Crystal	Case	Method	Remark	Result
amorphous Si3N4 with 4.3 NH2 and 4.3 NH per nm²	dichlorobis(cyclopentadienyl)hafnium adsorbed on a full inhibitor layer of acetic acid (bound by AcOH + NH2* → C2H3O2* + NH3; 4.3 per nm²), less one molecule per cell,, 1.16 nm² cell, gas at 10 Pa	transition-state theory on r2SCAN+rVV10	not checked against measurements; one patch of a glass that a learned potential made; the slab has a lower form; with estimated vibrations	log10 of the equilibrium fractional coverage by the intact molecule, ignoring reactions (250 °C) -4.5
bare TiN(100)	tetrakis(dimethylamido)hafnium adsorbed on a full inhibitor layer of acetylacetone (enol) (bound by Hacac → C5H7O2* + ½ H2; 3.4 per nm²), 1.78 nm² cell, gas at 10 Pa	transition-state theory on r2SCAN+rVV10	not checked against measurements; its electronic state is in doubt; with estimated vibrations	log10 of the equilibrium fractional coverage by the intact molecule, ignoring reactions (250 °C) -9.3
methylated amorphous SiO2 (a model of SiOCH), with 2.8 Si-CH3 and 1.4 OH per nm², carrying the product of Ru(chd)(CO)3 → Ru(chd)(CO)2* + CO	H2 adsorbed, 1.45 nm² cell, gas at 10 Pa	transition-state theory on ωB97M-V//r2SCAN+rVV10	not checked against measurements; one patch of a glass that a learned potential made; the slab may have a lower form	log10 of the equilibrium fractional coverage by the intact molecule, ignoring reactions (250 °C) -6.9
bare ruthenium(0001)	(cyclopentadienyl)trimethoxohafnium adsorbed on a full inhibitor layer of acetylacetone (enol) (bound by Hacac → C5H7O2* + ½ H2; 2.5 per nm²), less one molecule per cell,, 1.57 nm² surface unit cell, gas-phase pressure of 10 Pa	transition-state theory on rev-vdW-DF2//r2SCAN+rVV10	not checked against measurements; with estimated vibrations	log10 of the equilibrium fractional coverage by the intact molecule, ignoring reactions (250 °C) -10.6
amorphous HfO₂ with 6.7×10¹⁴ OH/cm²	Mo(C6H6)2 adsorbed, 1.19 nm² surface unit cell, gas-phase pressure of 10 Pa	transition-state theory on r2SCAN+rVV10	not checked against measurements; a structure isn't fully relaxed; one patch of a glass that a learned potential made	log10 of the equilibrium fractional coverage by the intact molecule, ignoring reactions (250 °C) -2.2
amorphous Al2O3 with 7.2 OH per nm²	MoO2Cl2 adsorbed on a full inhibitor layer of butylphosphonic acid (bound by BuPO3H2 + OH* → PC4H10O3* + H2O; 5.4 per nm²), less one molecule per cell,, 1.11 nm² cell, gas at 10 Pa	transition-state theory on ωB97M-V//r2SCAN+rVV10	not checked against measurements; one patch of a glass that a learned potential made; the reference layer relaxed to a lower form; the slab has a lower form; with estimated vibrations	log10 of the equilibrium fractional coverage by the intact molecule, ignoring reactions (400 °C) -4.7
bare Mo(110)	Mo(CO)6 adsorbed on a full inhibitor layer of methanesulfonic acid (bound by MeSO3H → CH3SO3* + ½ H2; 5.9 per nm²), 1.54 nm² cell, gas at 10 Pa	transition-state theory on rev-vdW-DF2//r2SCAN+rVV10	not checked against measurements; with estimated vibrations	log10 of the equilibrium fractional coverage by the intact molecule, ignoring reactions (250 °C) -9.6
bare tungsten(110)	bis(tert-butylimido)bis(dimethylamido)molybdenum adsorbed on a full inhibitor layer of (dimethylamino)trimethylsilane (bound by SiMe3(NMe2) → SiC5H14N* + ½ H2; 2.0 per nm²), 1.48 nm² surface unit cell, gas-phase pressure of 10 Pa	transition-state theory on rev-vdW-DF2//r2SCAN+rVV10	not checked against measurements; its electronic state is in doubt; with estimated vibrations	log10 of the equilibrium fractional coverage by the intact molecule, ignoring reactions (250 °C) -11.0